formula & space group & case & theory & remark & result \\
\hline
SiO₂ film on the Si(001) substrate in model 2 & - & O atom (bonded to 2 Si at 1.62 Å with an angle of 124°; 3.3 Å from the defect's centre; 5.0 Å into the amorphous SiO2 from the other interface) at an O vacancy (charge 0; 5.2 Å into the amorphous SiO2 from the interface) in a stack & HSE06 ΔSCF & atoms' shifts narrowly missed their lab check; one small model of the interface & O 1s CLS vs. mean BE inside defect-free a-SiO₂ 0.03 eV \\
amorphous Ga-Zn oxide (Ga:Zn = 1:1) & - & O atom (neighbours Ga at 1.86 Å (which has 4 O), Zn at 1.93 Å (4 O), Ga at 1.96 Å (5 O); 3.63 Å from the defect) at an O vacancy holding one H (charge -1; as H on metal; the missing O was bonded to 2 Ga and 1 Zn; nearest metals Ga at 1.2 Å, Ga at 1.7 Å, Zn at 2.7 Å, Ga at 3.5 Å and Zn at 3.6 Å) & HSE06 ΔSCF on r2SCAN geometries & not checked against measurements; a learned potential made the glass; metals trap two of the electrons; without the cell's charged background, about 0.2 eV higher per unit of positive charge & oxygen 1s core-level binding energy minus its mean value in the film without defects -0.01 eV \\
monoclinic zirconia & P2₁/c & Zr-site Hf next to Zr-site Sc, charge -1, atom: O with 2 Zr at 2.13 to 2.24 Å, 1 Hf at 2.20 Å and 1 Sc at 2.21 Å, 2.2 Å from the defect & PBEsol ΔSCF on r2SCAN geometries & such values missed their lab check & oxygen 1s core-electron binding energy minus its value at the same site in the defect-free lattice -0.37 eV; O 1s core-level shift with respect to the site-averaged pristine bulk value -0.15 eV \\
amorphous indium gallium zinc oxide with an atomic ratio of In:Ga:Zn = 4:1:1 & - & O atom (of a hydroxyl; neighbours Zn at 2.07 Å (which has 5 O), In at 2.25 Å (6 O), In at 2.31 Å (6 O); H at 0.969 Å; 0.97 Å from the defect) at interstitial H (charge -1; as a hydroxyl; nearest metals Zn at 2.4 Å, In at 2.5 Å, Zn at 2.7 Å, In at 2.8 Å and In at 3.0 Å) & r2SCAN ΔSCF & a learned potential made the glass; it may ionize in a larger cell; metals trap two of the electrons, and in HSE06 such forms are almost never as stable as charge +1; without the cell's charged background, about 0.2 eV higher per unit of positive charge & oxygen 1s core-level binding energy minus its mean value in the film without defects 1.21 eV \\
Ti₃AlC(001)/m-HfO₂(001)/Ti₃AlC(001) stack & - & O atom (bonded to 3 Hf at 1.98 to 2.13 Å; 3.4 Å from the defect's centre; 4.3 Å into the monoclinic HfO2(001) from the electrode's outer plane) at Nb on Hf's site (2.2 Å into the monoclinic HfO2(001) from the electrode's outer plane) in a stack & PBEsol ΔSCF on r2SCAN geometries & atoms' shifts narrowly missed their lab check; one small model of the interface; the stack's own moments are left out & O 1s core-level shift relative to the same atom in the defect-free structure -0.77 eV; initial-state part of the defect-induced O 1s BE shift (same atom, with vs. without the defect) -0.81 eV; O 1s ΔBE, final-state part (with defect minus without, same atom) 0.04 eV \\
amorphous indium gallium zinc oxide with an atomic ratio of In:Ga:Zn = 2:3:1 & - & O atom (of a hydroxyl; neighbours Zn at 2.05 Å (which has 4 O), In at 2.16 Å (4 O); H at 0.968 Å; 0.97 Å from the defect) at interstitial H (charge -1; as a hydroxyl; nearest metals Zn at 2.4 Å, Zn at 2.5 Å, In at 2.6 Å, Ga at 2.9 Å and Ga at 3.3 Å) & r2SCAN ΔSCF & a learned potential made the glass; metals trap two of the electrons, and in HSE06 such forms are almost never as stable as charge +1; includes a lasting rearrangement of the glass; without the cell's charged background, about 0.2 eV higher per unit of positive charge & oxygen 1s core-level binding energy minus its mean value in the film without defects 0.52 eV \\
amorphous indium gallium zinc oxide with an atomic ratio of In:Ga:Zn = 3:2:1 & - & O atom (neighbours Ga at 1.82 Å (which has 4 O), Ga at 1.88 Å (5 O), In at 2.10 Å (5 O); 3.81 Å from the defect) at an O vacancy holding one H (charge -1; as H on metal; the missing O was bonded to 2 In, 1 Ga and 1 Zn; nearest metals Zn at 1.8 Å, Ga at 2.0 Å, In at 2.2 Å, In at 2.6 Å and In at 3.3 Å) & LAK ΔSCF on r2SCAN geometries & not checked against measurements; a learned potential made the glass; it may ionize in a larger cell; metals trap two of the electrons, and in HSE06 such forms are almost never as stable as charge +1; includes a lasting rearrangement of the glass; without the cell's charged background, about 0.2 eV higher per unit of positive charge & oxygen 1s core-level binding energy minus its mean value in the film without defects 0.25 eV \\
heterostructure of Al₂O₃ on 4H-SiC with (0001) substrate orientation & - & O atom (bonded to 3 Al at 1.80 to 1.95 Å; 4.8 Å from the defect's centre; 4.0 Å into the amorphous Al2O3 from the interface at the C face (000-1) of 4H-SiC) at an O vacancy (charge -1; spin moment 1 μB; 1.8 Å into the amorphous Al2O3 from the interface at the C face (000-1) of 4H-SiC) in a stack & HSE06 ΔSCF & atoms' shifts narrowly missed their lab check; one small model of the interface; the mean of any spin-split line & O 1s CLS vs. mean BE inside defect-free a-Al₂O₃ -0.28 eV \\